DFT results

monoclinic Be<sub>2</sub>La<sub>2</sub>O<sub>5</sub> (space group C2/c) / DFT-r2SCAN / total magnetic moment per atom: 0.00 μ_B/atom
orthorhombic BrCsI<sub>2</sub> (space group Cmc2<sub>1</sub>) / r2SCAN+rVV10 / total magnetic moment per atom: 0.00 μ_B/atom
orthorhombic BaEuO<sub>4</sub>Si (space group Pnma) / DFT-r2SCAN / total magnetic moment per atom: 1.00 μ_B/atom
Y4HgTe3 (space group Pm-3m) / r2SCAN+rVV10 / total magnetic moment per atom: 0.00 μ_B/atom
KI3 (space group C2/m) / rev-vdW-DF2 / total magnetic moment per atom: 0.00 μ_B/atom
orthorhombic LiNaP<sub>2</sub>Zn<sub>2</sub> (space group Pmc2<sub>1</sub>) / r2SCAN+rVV10 / total magnetic moment per atom: 0.00 μ_B/atom
monoclinic HfN<sub>6</sub>Ta<sub>3</sub> (space group C2/m) / DFT-PBE / total magnetic moment per atom: 0.00 μ_B/atom
cubic SrTe<sub>4</sub>Y<sub>3</sub> (space group Pm-3m) / DFT-r2SCAN / total magnetic moment per atom: 0.00 μ_B/atom
CuAlI2Cl4 (space group I-42m) / r2SCAN+rVV10 (remark: the magnetic order is undecided) / total magnetic moment per atom: 0.03 μ_B/atom
KNaTeO3 (space group P-3) / DFT-r2SCAN / total magnetic moment per atom: 0.00 μ_B/atom
trigonal Bi<sub>2</sub>Cd<sub>2</sub>I<sub>4</sub>S<sub>3</sub> (space group P-3m1) / r2SCAN+D4 / total magnetic moment per atom: 0.00 μ_B/atom
trigonal F<sub>2</sub>La<sub>2</sub>O<sub>4</sub>Th (space group P-3m1) / DFT-r2SCAN / total magnetic moment per atom: 0.00 μ_B/atom
NaBaNiGa (space group Cmcm) / DFT-PBEsol / total magnetic moment per atom: 0.00 μ_B/atom
trigonal CLiN<sub>3</sub>Sn (space group P3m1) / DFT-HSE06 / total magnetic moment per atom: 0.00 μ_B/atom
orthorhombic Ca<sub>4</sub>In<sub>2</sub>N (space group Cmmm) / DFT-r2SCAN / total magnetic moment per atom: 0.00 μ_B/atom
monoclinic GaIn<sub>2</sub>S<sub>3</sub> (space group Cm) / DFT-HSE06 / total magnetic moment per atom: 0.00 μ_B/atom